{"compound": "Ca + Mn system (two neutral atoms in free space)", "system": "spin-polarized (unrestricted), lowest state found", "method": "scalar-relativistic r2SCAN", "number of unpaired electrons (nα − nβ) at r = 1.1 Å": 1, "number of unpaired electrons (nα − nβ) at r = 1.2 Å": 1, "number of unpaired electrons (nα − nβ) at r = 1.3 Å": 1, "number of unpaired electrons (nα − nβ) at r = 1.4 Å": 1, "number of unpaired electrons (nα − nβ) at r = 1.5 Å": 3, "number of unpaired electrons (nα − nβ) at r = 1.6 Å": 3}
{"compound": "an isolated pair of neutral O and Mo atoms", "system": "lowest electronic state found, spin-unrestricted", "method": "scalar-relativistic r2SCAN", "number of unpaired electrons (nα − nβ) at r = 0.45 Å": 0.00, "number of unpaired electrons (nα − nβ) at r = 0.5 Å": 0.00, "number of unpaired electrons (nα − nβ) at r = 0.6 Å": 0.00, "number of unpaired electrons (nα − nβ) at r = 0.7 Å": 0.00, "number of unpaired electrons (nα − nβ) at r = 0.8 Å": 2, "number of unpaired electrons (nα − nβ) at r = 0.9 Å": 2}
{"compound": "Ar + Os system (two neutral atoms in free space)", "system": "spin-polarized (unrestricted), lowest state found", "method": "scalar-relativistic ωB97M-V", "remark": "unlike r2SCAN's", "number of unpaired electrons (nα − nβ) at r = 0.9 Å": 0.00, "number of unpaired electrons (nα − nβ) at r = 2 Å": 2}
{"compound": "Ta + Ir system (two neutral atoms in free space)", "system": "spin-polarized (unrestricted), lowest state found", "method": "scalar-relativistic LDA", "remark": "unlike r2SCAN's", "number of unpaired electrons (nα − nβ) at r = 0.45 Å": 0.00, "number of unpaired electrons (nα − nβ) at r = 1.3 Å": 0.00, "number of unpaired electrons (nα − nβ) at r = 1.8 Å": 0.00, "number of unpaired electrons (nα − nβ) at r = 2 Å": 0.00}
{"compound": "Rb + Bi system (two neutral atoms in free space)", "system": "spin-polarized (unrestricted), lowest state found", "method": "scalar-relativistic LDA", "remark": "unlike r2SCAN's", "number of unpaired electrons (nα − nβ) at r = 2.4 Å": 0.00}
{"compound": "C + Sb system (two neutral atoms in free space)", "system": "spin-polarized (unrestricted), lowest state found", "method": "scalar-relativistic r2SCAN", "number of unpaired electrons (nα − nβ) at r = 0.2 Å": 1, "number of unpaired electrons (nα − nβ) at r = 0.25 Å": 1, "number of unpaired electrons (nα − nβ) at r = 0.3 Å": 1, "number of unpaired electrons (nα − nβ) at r = 0.35 Å": 1, "number of unpaired electrons (nα − nβ) at r = 0.4 Å": 1, "number of unpaired electrons (nα − nβ) at r = 0.45 Å": 1}
{"compound": "an isolated pair of neutral Ca and Ti atoms", "system": "lowest electronic state found, spin-unrestricted", "method": "scalar-relativistic r2SCAN", "number of unpaired electrons (nα − nβ) at r = 1.2 Å": 4, "number of unpaired electrons (nα − nβ) at r = 1.3 Å": 4, "number of unpaired electrons (nα − nβ) at r = 1.4 Å": 4, "number of unpaired electrons (nα − nβ) at r = 1.5 Å": 4, "number of unpaired electrons (nα − nβ) at r = 1.6 Å": 4, "number of unpaired electrons (nα − nβ) at r = 1.8 Å": 4}
{"compound": "an isolated pair of neutral Na and W atoms", "system": "lowest electronic state found, spin-unrestricted", "method": "scalar-relativistic MP2", "remark": "unlike r2SCAN's", "number of unpaired electrons (nα − nβ) at r = 1.1 Å": 1}
{"compound": "Ti + Os system (two neutral atoms in free space)", "system": "spin-polarized (unrestricted), lowest state found", "method": "scalar-relativistic PBE0", "remark": "unlike r2SCAN's", "number of unpaired electrons (nα − nβ) at r = 0.3 Å": 2, "number of unpaired electrons (nα − nβ) at r = 0.35 Å": 2}
{"compound": "Na + La system (two neutral atoms in free space)", "system": "spin-polarized (unrestricted), lowest state found", "method": "scalar-relativistic ωB97M-V", "remark": "unlike r2SCAN's", "number of unpaired electrons (nα − nβ) at r = 0.5 Å": 0.00, "number of unpaired electrons (nα − nβ) at r = 0.8 Å": 2, "number of unpaired electrons (nα − nβ) at r = 0.9 Å": 2, "number of unpaired electrons (nα − nβ) at r = 1 Å": 2, "number of unpaired electrons (nα − nβ) at r = 1.1 Å": 2}
{"compound": "S + K system (two neutral atoms in free space)", "system": "spin-polarized (unrestricted), lowest state found", "method": "scalar-relativistic MP2", "remark": "unlike r2SCAN's", "number of unpaired electrons (nα − nβ) at r = 0.8 Å": 1}
{"compound": "Nb + Tc system (two neutral atoms in free space)", "system": "spin-polarized (unrestricted), lowest state found", "method": "scalar-relativistic PBE0", "remark": "unlike r2SCAN's", "number of unpaired electrons (nα − nβ) at r = 0.5 Å": 0.00, "number of unpaired electrons (nα − nβ) at r = 0.7 Å": 0.00}
{"compound": "S + Zn system (two neutral atoms in free space)", "system": "spin-polarized (unrestricted), lowest state found", "method": "scalar-relativistic Hartree-Fock", "remark": "unlike r2SCAN's", "number of unpaired electrons (nα − nβ) at r = 2 Å": 2}
{"compound": "Rb + Ag system (two neutral atoms in free space)", "system": "spin-polarized (unrestricted), lowest state found", "method": "scalar-relativistic r2SCAN", "remark": "spin-contaminated, so the true ground state's may differ", "number of unpaired electrons (nα − nβ) at r = 0.35 Å": 0.00}
{"compound": "Tc + Lu system (two neutral atoms in free space)", "system": "spin-polarized (unrestricted), lowest state found", "method": "scalar-relativistic MP2", "remark": "less sure, as one determinant describes the pair poorly; unlike r2SCAN's", "number of unpaired electrons (nα − nβ) at r = 1.8 Å": 0.00}
{"compound": "an isolated pair of neutral Ca and Ga atoms", "system": "lowest electronic state found, spin-unrestricted", "method": "scalar-relativistic r2SCAN", "number of unpaired electrons (nα − nβ) at r = 1.8 Å": 3, "number of unpaired electrons (nα − nβ) at r = 2 Å": 3, "number of unpaired electrons (nα − nβ) at r = 2.2 Å": 3, "number of unpaired electrons (nα − nβ) at r = 2.4 Å": 3, "number of unpaired electrons (nα − nβ) at r = 2.6 Å": 3}
{"compound": "Se + Br system (two neutral atoms in free space)", "system": "spin-polarized (unrestricted), lowest state found", "method": "scalar-relativistic r2SCAN", "number of unpaired electrons (nα − nβ) at r = 0.7 Å": 1, "number of unpaired electrons (nα − nβ) at r = 0.8 Å": 1, "number of unpaired electrons (nα − nβ) at r = 0.9 Å": 1, "number of unpaired electrons (nα − nβ) at r = 1 Å": 1, "number of unpaired electrons (nα − nβ) at r = 1.1 Å": 1, "number of unpaired electrons (nα − nβ) at r = 1.2 Å": 1}
{"compound": "B + Cr system (two neutral atoms in free space)", "system": "spin-polarized (unrestricted), lowest state found", "method": "scalar-relativistic r2SCAN", "number of unpaired electrons (nα − nβ) at r = 0.1 Å": 1, "number of unpaired electrons (nα − nβ) at r = 0.125 Å": 1, "number of unpaired electrons (nα − nβ) at r = 0.15 Å": 1, "number of unpaired electrons (nα − nβ) at r = 0.2 Å": 1, "number of unpaired electrons (nα − nβ) at r = 0.25 Å": 1, "number of unpaired electrons (nα − nβ) at r = 0.3 Å": 1}
{"compound": "an isolated pair of neutral Na and Ag atoms", "system": "lowest electronic state found, spin-unrestricted", "method": "scalar-relativistic Hartree-Fock", "remark": "unlike r2SCAN's", "number of unpaired electrons (nα − nβ) at r = 1.1 Å": 2}
{"compound": "Ne + Ni system (two neutral atoms in free space)", "system": "spin-polarized (unrestricted), lowest state found", "method": "scalar-relativistic r2SCAN", "remark": "spin-contaminated, so the true ground state's may differ", "number of unpaired electrons (nα − nβ) at r = 1.5 Å": 0.00}
{"compound": "K + La system (two neutral atoms in free space)", "system": "spin-polarized (unrestricted), lowest state found", "method": "scalar-relativistic ωB97M-V", "remark": "unlike r2SCAN's", "number of unpaired electrons (nα − nβ) at r = 0.35 Å": 4, "number of unpaired electrons (nα − nβ) at r = 0.4 Å": 2, "number of unpaired electrons (nα − nβ) at r = 1.4 Å": 2, "number of unpaired electrons (nα − nβ) at r = 1.5 Å": 2}
{"compound": "Na + Ga system (two neutral atoms in free space)", "system": "spin-polarized (unrestricted), lowest state found", "method": "scalar-relativistic r2SCAN", "number of unpaired electrons (nα − nβ) at r = 1.6 Å": 2, "number of unpaired electrons (nα − nβ) at r = 1.8 Å": 2, "number of unpaired electrons (nα − nβ) at r = 2 Å": 2, "number of unpaired electrons (nα − nβ) at r = 2.2 Å": 2, "number of unpaired electrons (nα − nβ) at r = 2.4 Å": 2, "number of unpaired electrons (nα − nβ) at r = 2.6 Å": 2}
{"compound": "Co + Kr system (two neutral atoms in free space)", "system": "spin-polarized (unrestricted), lowest state found", "method": "scalar-relativistic r2SCAN", "number of unpaired electrons (nα − nβ) at r = 0.25 Å": 1, "number of unpaired electrons (nα − nβ) at r = 0.3 Å": 1, "number of unpaired electrons (nα − nβ) at r = 0.35 Å": 1, "number of unpaired electrons (nα − nβ) at r = 0.4 Å": 5, "number of unpaired electrons (nα − nβ) at r = 0.45 Å": 5, "number of unpaired electrons (nα − nβ) at r = 0.5 Å": 1}
{"compound": "Ne + Lu system (two neutral atoms in free space)", "system": "spin-polarized (unrestricted), lowest state found", "method": "scalar-relativistic PBE0", "remark": "unlike r2SCAN's", "number of unpaired electrons (nα − nβ) at r = 0.7 Å": 3, "number of unpaired electrons (nα − nβ) at r = 0.8 Å": 3}
{"compound": "He + V system (two neutral atoms in free space)", "system": "spin-polarized (unrestricted), lowest state found", "method": "scalar-relativistic PBE0", "remark": "unlike r2SCAN's", "number of unpaired electrons (nα − nβ) at r = 0.2 Å": 1, "number of unpaired electrons (nα − nβ) at r = 0.6 Å": 1}
{"compound": "Kr + Pt system (two neutral atoms in free space)", "system": "spin-polarized (unrestricted), lowest state found", "method": "scalar-relativistic r2SCAN", "number of unpaired electrons (nα − nβ) at r = 0.8 Å": 0.00, "number of unpaired electrons (nα − nβ) at r = 0.9 Å": 0.00, "number of unpaired electrons (nα − nβ) at r = 1 Å": 0.00, "number of unpaired electrons (nα − nβ) at r = 1.1 Å": 0.00, "number of unpaired electrons (nα − nβ) at r = 1.2 Å": 0.00, "number of unpaired electrons (nα − nβ) at r = 1.3 Å": 0.00}
{"compound": "an isolated pair of neutral V and Cr atoms", "system": "lowest electronic state found, spin-unrestricted", "method": "scalar-relativistic r2SCAN", "number of unpaired electrons (nα − nβ) at r = 1.2 Å": 1, "number of unpaired electrons (nα − nβ) at r = 1.3 Å": 1, "number of unpaired electrons (nα − nβ) at r = 1.4 Å": 1}
{"compound": "Co + Se system (two neutral atoms in free space)", "system": "spin-polarized (unrestricted), lowest state found", "method": "scalar-relativistic CCSD(T)", "remark": "unlike r2SCAN's", "number of unpaired electrons (nα − nβ) at r = 1 Å": 1}
{"compound": "Zr + Ba system (two neutral atoms in free space)", "system": "spin-polarized (unrestricted), lowest state found", "method": "scalar-relativistic ωB97M-V", "remark": "unlike r2SCAN's", "number of unpaired electrons (nα − nβ) at r = 0.45 Å": 4, "number of unpaired electrons (nα − nβ) at r = 2 Å": 0.00, "number of unpaired electrons (nα − nβ) at r = 2.2 Å": 0.00, "number of unpaired electrons (nα − nβ) at r = 2.4 Å": 0.00}
{"compound": "Ru + Xe system (two neutral atoms in free space)", "system": "spin-polarized (unrestricted), lowest state found", "method": "scalar-relativistic CCSD(T)", "remark": "unlike r2SCAN's", "number of unpaired electrons (nα − nβ) at r = 0.5 Å": 2}
{"compound": "isolated neutral He atom", "system": "lowest unrestricted SCF solution found", "method": "scalar-relativistic r2SCAN", "net number of unpaired spins": 0.00, "highest occupied orbital energy [eV]": -16.54}
{"compound": "F + Hf system (two neutral atoms in free space)", "system": "spin-polarized (unrestricted), lowest state found", "method": "scalar-relativistic MP2", "remark": "unlike r2SCAN's", "number of unpaired electrons (nα − nβ) at r = 0.8 Å": 3}